DFT results

PBE predicts that Pb substituting for Al in AlSb in Cmc21 (under +1.2% of biaxial strain in the (11-20) plane, 1 in 16) has a cell parameter a of 4.412 Å, a length of lattice vector b of 7.702 Å, a c of 7.320 Å, an average nearest-neighbor distance at the 4-coordinate dopant site of 2.991 Å and an atomic volume change ΔΩ/Ω0 of 1.106 %. PBE predicts that TiW4 in C2/m (remark: doubtful: it includes the strain energy of another functional's geometry) has a ΔEf of -0.05 eV/atom. PBEsol predicts that the neutral point defect Va_As (next to 4 Ga) in ordered Ga0.8Al0.2As in I-4 (40-atom simulation cell, with respect to the elemental phases) (remark: doubtful) has an energy of formation of 3.24 eV. MACE-MPA-0 (machine-learned potential) predicts that a neutral Hf vacancy in a sheet of HfSnS2Se2 (36-atom cell, from the pure elements) has an energy of formation of 5.70 eV. PBE predicts that the point defect Ge_Ga in ordered In0.5Ga0.5P0.5Sb0.5 in R3m (1 out of 7) has a D(E) averaged from about 0.4 eV below to about 0.4 eV above EF of 0.181 states/eV per atom. BLYP predicts that a thin (110)-oriented layer of NiZn (roughly 8 Å in thickness, outermost Zn sites occupied by Hg) has a calculated VBM–CBM gap of 0.00 eV. PBE+D3(BJ) gives a 2D form of 3R-molybdenum(IV) selenide (1 ML) a conduction band minimum below the vacuum level of 3.74 eV. PBEsol gives the point defect Co_Ru in skutterudite LaRu4P12 (1 out of 8) an energy of substitution of -0.15 eV. PBE gives In4AsPO10 in P1 an average distance from As to its 4 nearest neighbors of 1.710 Å. PET-OMat-S (machine-learned potential) gives the (11-20) surface of Zn4S3Se in P3m1 (3.8 Å film) a surface formation energy of 0.27 J/m2. HSE06 predicts that a (11-20) slab of layered hexagonal aluminium nitride (film thickness 6.6 Å) has a conduction band minimum below the vacuum level of 2.54 eV. Measurements on AlN (P63mc) find an electron affinity of 1.9 eV. r²SCAN+D4 predicts that Na3I2Br in P-6m2 (remark: doubtful: it includes the strain energy of another functional's geometry) has a ΔEf of -1.70 eV/atom. HSE06 gives the neutral point defect Va_Se in ordered PbS0.75Se0.25 in R-3m (supercell size: 32 atoms) (remark: doubtful) a cell spin magnetic moment of 0.029 μB. PBEsol gives alpha-zirconium monosilicide in Pnma a D(E) averaged from about 0.2 eV below to about 0.2 eV above EF of 0.265 states/eV per atom. PBEsol gives a thin (001)-oriented layer of trititanium pentaoxide (roughly 10 Å in thickness, outermost Ti sites occupied by W) an E_vac − EF of 4.45 eV. r²SCAN0 gives the neutral point defect Va_Mo in ordered W0.5Mo0.5S2 in P-6m2 (supercell size: 24 atoms) (remark: doubtful: the moment doesn't fit the electron count, so bands are partly filled on this k-mesh) a calculated HOMO-LUMO energy gap ΔEHL of 0.000 eV, a cell spin magnetic moment of 1.5 μB and a largest on-site spin moment of 0.193 μB. rev-vdW-DF2 predicts that Mo3WS12 in P4 has a direction-averaged hole mass mh (harmonic mean) of 0.912 m_e. PW91 predicts that Ru3Os in Imm2 has a D(E) averaged from about 0.4 eV below to about 0.4 eV above EF of 0.797 states/eV per atom. SevenNet-l3i5+D3(BJ) (machine-learned potential) gives a (110) slab of RhTaO4 in I41md (film thickness 4.7 Å) a surface formation energy of 1.33 J/m2. optB88-vdW gives InGaAsBi in R3m (remark: doubtful: it includes the strain energy of another functional's geometry) a ΔEf of -0.03 eV/atom. PBE gives a (001) slab of TiCoSi in Pnma (film thickness 3.4 Å) a D(E) averaged from about 0.2 eV below to about 0.2 eV above EF of 1.177 states/eV per atom. r²SCAN+rVV10 predicts that ordered W0.5Mo0.5Te2 in Cm (remark: doubtful) has an average electron effective mass of 0.54 m_e. MACE-MPA-0 (machine-learned potential) predicts that ordered Zn0.5Cd0.5S0.25Se0.25Te0.5 in Pmm2 has a mean atomic volume of 28.8 Å3/atom. PBE+D3(BJ) gives a 2D form of ordered Sb2Se1.5S1.5 in P2/m (1 ML) a mean nearest-neighbour (NN) spacing of 2.738 Å, a z_max − z_min of the atomic positions of 6.816 Å, a cell parameter a of 3.938 Å and a length of lattice vector b of 6.820 Å.